With WC, we obtain for trigonal Hg3ZnSe2Te2 (P3m1) a bulk modulus of 48 GPa. With r2SCAN, we obtain for tetragonal FeNi4 (I4/m) a volume of 10.8 Å³ per atom. Calculations on tetragonal HfBi2 (P4/nmm) with PET-MAD-S 1.6 (machine-learned potential) yield a bulk modulus of 82 GPa. With PBEsol, we obtain for rhombohedral Ta2NbMo3 (R-3m) a density of states within about 0.4 eV of the Fermi level of 0.805 states/eV per atom. Calculations on orthorhombic Mg3ZnS2Te2 (Pmm2) with r²SCAN+D4 yield a volume of 26.5 Å³ per atom. With PBEsol, we obtain for HfZrTi2Ir2 (Pmma) (2 + 2 superlattice) a volume of 16.9 Å³ per atom. With r2SCAN, we obtain for tetragonal CuIn2AsS2 (I-4m2) a reflectance at 589 nm of 26.26 %, a refractive index at 589 nm of 3.018, an extinction coefficient at 589 nm of 0.474, a refractive index at 193 nm of 1.720 and an extinction coefficient at 193 nm of 2.301. With PBEsol, we obtain for rhombohedral Sn2Pb2SSeTe2 (R3m) (SL with (m, n) = (2, 2)) a volume of 29.0 Å³ per atom. Calculations on Ba3GeO (Pm-3m) with SOGGA yield a formation energy of -1.35 eV per atom. Calculations on chalcopyrite zinc germanium arsenide with HSE06 yield a formation energy of -0.25 eV per atom. In the lab, ZnGeAs2 (I-42d) shows a formation enthalpy of -73.2 kJ/mol. With r2SCAN, we obtain for tetragonal Ti2Nb2MoCo3 (P4/mmm) (SL with (m, n) = (4, 4)) (remark: doubtful: it includes the strain energy of another functional's geometry) a formation energy of -0.20 eV per atom. Calculations on trigonal IrPtAl2 (P-3m1) (SL with (m, n) = (3, 3)) with LDA yield a density of states within about 0.4 eV of the Fermi level of 0.319 states/eV per atom. Calculations on 1T-vanadium ditelluride with BEEF-vdW yield a density of states within about 0.4 eV of the Fermi level of 0.848 states/eV per atom, a spin polarisation near the Fermi level of 62.46 % and a largest spin moment on one atom of 1.333 μB. With optB88-vdW, we obtain for monoclinic Ba2MoWO8 (P2/c) (SL with (m, n) = (2, 2)) a calculated band gap of 4.09 eV. With r2SCAN, we obtain for tetragonal MgCdY6Al4 (P4/mmm) (SL with (m, n) = (1, 1)) a formation energy of -0.41 eV per atom. Calculations on monoclinic ScGaNb2O8 (P2) (SL with (m, n) = (1, 1)) with r2SCAN yield a formation energy of -3.00 eV per atom. With LDA, we obtain for a sheet of GaAlSeS (bilayer, 180° twist, Se on top of S) (remark: doubtful) an electron affinity of 3.66 eV. With LDA, we obtain for orthorhombic CsKAgF5 (Pmmm) (SL with (m, n) = (3, 3)) (remark: doubtful: it includes the strain energy of another functional's geometry) a formation energy of -2.19 eV per atom. With PBEsol, we obtain for LuScSe4 (P4/nmm) (2 + 2 superlattice) a volume of 20.5 Å³ per atom. With AM05, we obtain for tetragonal BaCaAu6Ga2 (P4mm) (SL with (m, n) = (1, 1)) a density of states within about 0.4 eV of the Fermi level of 0.406 states/eV per atom. Calculations on orthorhombic CoCuAuNi2 (Pmn2_1) (SL with (m, n) = (2, 2)) with MACE-MPA-0 (machine-learned potential) yield a shear modulus (Hill average) of 63.05 GPa, a Young's modulus (Hill average) of 167.1 GPa, a Poisson's ratio (Hill average) of 0.325, a longitudinal speed of sound in a polycrystal of 4.612 km/s, a transverse speed of sound in a polycrystal of 2.348 km/s and an elastic Debye temperature of 335.9 K. Calculations on hexagonal NbMoRu2Co2 (P-6m2) (SL with (m, n) = (1, 1)) with MACE-MPA-0 (machine-learned potential) yield a volume of 13.7 Å³ per atom. Calculations on cubic Ba2CuAs (Fm-3m) with RPA@r²SCAN yield a formation energy of -0.74 eV per atom. With PBEsol, we obtain for tetragonal Ti2Si (P4/nmm) a volume of 15.3 Å³ per atom. With r2SCAN, we obtain for CdHgSn2Se2 (Pmma) (2 + 2 superlattice) a mean distance from Cd to its 8 nearest neighbours of 3.223 Å. Calculations on orthorhombic PdPtB (Pmn2_1) (SL with (m, n) = (1, 1)) with MACE-MPA-0 (machine-learned potential) (remark: doubtful: it relaxed to a cell whose proportions differ from the given one's by over 8%) yield a volume of 13.3 Å³ per atom. With WC, we obtain for HfZrTi2Ge2 (P21/m) (2 + 2 superlattice) a calculated band gap of 0.00 eV. Calculations on tetragonal CaLiGa3 (I-4m2) with PBEsol yield a formation energy of -0.44 eV per atom. Calculations on Pd6AlIn (R-3m) (2 + 2 superlattice) with OFR2 yield a formation energy of -0.51 eV per atom. Calculations on tetragonal Nb2Co2Ga (P4/mbm) with r2SCAN yield a calculated band gap of 0.00 eV. Calculations on rhombohedral In2AlGaSe6 (R3m) (SL with (m, n) = (1, 1)) with r2SCAN yield a hole mass (harmonic mean over directions) of 0.734 m_e. Calculations on tetragonal YNi2SiGe (P4/nmm) (SL with (m, n) = (1, 1)) with r²SCAN-L yield a density of states within about 0.4 eV of the Fermi level of 0.527 states/eV per atom.